DFT results

| Compound | Space group | Case | Theory | Remark | Result |
|---|---|---|---|---|---|
| MnFePtNi₉ | P4mm | - | SevenNet-0 (machine-learned potential) | - | minimum optical phonon frequency ω_min at the Γ point (imaginary modes negative) 80.00 cm^-1 |
| W₂Mo | P3̄m1 | biaxially strained by +1.5% in the (0001) plane | DFT (PBEsol) | - | minimum optical phonon frequency ω_min at the Γ point (imaginary modes negative) 151.0 cm^-1 |
| ordered Si₀.₅Ge₀.₅ | I4̄m2 | - | DFT (PBEsol) | - | minimum optical phonon frequency ω_min at the Γ point (imaginary modes negative) 82.74 cm^-1 |
| ordered AlP₀.₇₅As₀.₂₅ | Amm2 | - | GFN1-xTB (tight binding) | - | minimum optical phonon frequency ω_min at the Γ point (imaginary modes negative) 69.59 cm^-1 |
| InGaNAs | P3m1 | - | PET-MAD-S 1.6+D3(BJ) (machine-learned potential) | - | minimum optical phonon frequency ω_min at the Γ point (imaginary modes negative) 32.13 cm^-1 |
| Co3GeSi4 | R3 | - | MACE-MPA-0 (machine-learned potential) | doubtful: it relaxed to a cell whose proportions differ from the given one's by over 8% | minimum optical phonon frequency ω_min at the Γ point (imaginary modes negative) 36.94 cm^-1 |
| B20 iron monosilicide | - | - | r2SCAN meta-GGA | - | minimum optical phonon frequency ω_min at the Γ point (imaginary modes negative) 231.8 cm^-1 |
| Co₂Ag₂AlAs | P3m1 | - | PET-OMat-S (machine-learned potential) | - | minimum optical phonon frequency ω_min at the Γ point (imaginary modes negative) 87.53 cm^-1 |
| NaYAsBr | R3m | biaxially strained by +1% in the (0001) plane | DFT-LDA | - | minimum optical phonon frequency ω_min at the Γ point (imaginary modes negative) 74.03 cm^-1; average high-frequency dielectric constant 6.802 |
| C₇Si₅ | C2 | - | PET-MAD-S 1.6 (machine-learned potential) | - | minimum optical phonon frequency ω_min at the Γ point (imaginary modes negative) 321.9 cm^-1 |
| willemite-II Si3N4 | I-43d | - | PET-OMAD-S (machine-learned potential) | - | minimum optical phonon frequency ω_min at the Γ point (imaginary modes negative) 266.1 cm^-1 |
| Cd₂ZnSSe₂ | I4̄m2 | - | DFT (PBE) | - | minimum optical phonon frequency ω_min at the Γ point (imaginary modes negative) 48.93 cm^-1 |
| In₅AlAs₂Sb₄ | P3m1 | - | PET-OMAD-S (machine-learned potential) | - | minimum optical phonon frequency ω_min at the Γ point (imaginary modes negative) 24.00 cm^-1 |
| GeHf₂N₄ | Pm | - | PET-OMAD-S (machine-learned potential) | - | minimum optical phonon frequency ω_min at the Γ point (imaginary modes negative) -179.9 cm^-1 |
| ordered Ta₀.₅Nb₀.₅Sb | Imm2 | - | PET-MAD-S 1.6+D3(BJ) (machine-learned potential) | - | minimum optical phonon frequency ω_min at the Γ point (imaginary modes negative) 104.2 cm^-1 |
| ZrPdSi₂ | Pmc2₁ | - | PET-MAD-S 1.6 (machine-learned potential) | - | minimum optical phonon frequency ω_min at the Γ point (imaginary modes negative) 29.49 cm^-1 |